At the TASK level, an N vacancy near the interface of Si3N4 on the polar faces of Al0.25Ga0.75N (1.4 Å into the Al0.25Ga0.75N from interface 1, the metal face, (0001), of Al0.25Ga0.75N against Si3N4, at a site bonded to 4 Ga) (remark: one site in one model; a metastable level in HSE06; the same calculation in HSE06 missed its lab check) shows a thermodynamic charge-state transition energy (+3/+2) from the valence band top of Al0.25Ga0.75N of 0.24 eV.
At the hybrid DFT (HSE06) level, Al2O3/Al0.25Ga0.75N(0001) interface with a nearby nitrogen vacancy (3.5 Å deep in Al0.25Ga0.75N from interface 2, the N-polar (000-1) face of Al0.25Ga0.75N in contact with Al2O3, 4-fold Ga coordinated) (remark: one site in one model; a metastable level; this method missed its lab check) shows a thermodynamic charge-state transition energy (+2/+1) from the valence band top of Al0.25Ga0.75N of 0.90 eV, an energy from the +2/+1 defect transition level up to the Al0.25Ga0.75N CBM of 2.81 eV, an ε(+2/+1) − E_VBM, a-Al2O3 of 1.94 eV, a trap level (+2/+1) below EC of a-Al2O3 of 3.50 eV, a thermodynamic charge-state transition energy (+1/0) from the valence band top of Al0.25Ga0.75N of 3.36 eV and an energy from the +1/0 defect transition level up to the Al0.25Ga0.75N CBM of 0.36 eV.
At the hybrid DFT (HSE06) level, Ga_Si near the SiO2/Al0.25Ga0.75N polar-face interfaces (a-SiO2/Al0.25Ga0.75N(000-1) N-face, interface 2, 1.2 Å into the a-SiO2, site bonded to 1 N and 3 O) (remark: one site in one model; a metastable level; this method missed its lab check) shows a thermodynamic charge-state transition energy (0/-1) from the valence band top of Al0.25Ga0.75N of 0.72 eV, an energy from the 0/-1 defect transition level up to the Al0.25Ga0.75N CBM of 3.00 eV, an ε(0/-1) − E_VBM, a-SiO2 of 1.58 eV and a trap level (0/-1) below EC of a-SiO2 of 5.89 eV.